{"compound": "LaNi–a-HfO₂ interface", "method": "r2SCAN meta-GGA", "remark": "a learned potential made the glass", "separated-electrode WF [eV]": 2.67, "rigid work of separation [J/m2]": 2.67}
{"compound": "Nb₃Ir–a-ZrO₂ interface", "method": "r2SCAN meta-GGA", "remark": "a learned potential made the glass", "separated-electrode WF [eV]": 3.89, "rigid work of separation [J/m2]": 3.23}
{"compound": "Ag3Sc on amorphous Al2O3", "method": "r2SCAN meta-GGA", "remark": "a learned potential made the glass", "separated-electrode WF [eV]": 3.40, "rigid work of separation [J/m2]": 1.81}
{"compound": "NbPt on amorphous HfO2", "method": "r2SCAN meta-GGA", "remark": "a learned potential made the glass", "separated-electrode WF [eV]": 4.02, "rigid work of separation [J/m2]": 2.81}
{"compound": "AlCu–a-ZrO₂ interface", "method": "r2SCAN meta-GGA", "remark": "a learned potential made the glass", "separated-electrode WF [eV]": 4.22, "rigid work of separation [J/m2]": 1.82}
{"compound": "SnTa–a-ZrO₂ interface", "method": "r2SCAN meta-GGA", "remark": "a learned potential made the glass", "separated-electrode WF [eV]": 4.36, "rigid work of separation [J/m2]": 0.571}
{"compound": "Mn₃Rh–a-Al₂O₃ interface", "method": "r2SCAN meta-GGA", "remark": "a learned potential made the glass", "separated-electrode WF [eV]": 4.42, "rigid work of separation [J/m2]": 1.66}
{"compound": "Tc3Rh on amorphous ZrO2", "method": "r2SCAN meta-GGA", "remark": "a learned potential made the glass", "separated-electrode WF [eV]": 4.37, "rigid work of separation [J/m2]": 2.37}